DFT results

With r²SCAN, we obtain for Ir7In (space group Fm-3m) (remark: doubtful) a density of states within about 0.2 eV of the Fermi energy of 0.695 states/eV per atom.